Calculated properties

rev-vdW-DF2 predicts that Nb3MoS8 in R3m (remark: doubtful: it includes the strain energy of another functional's geometry) has an energy of mixing from MoS2 and NbS2 in the R3m structure of 4.855 meV/atom.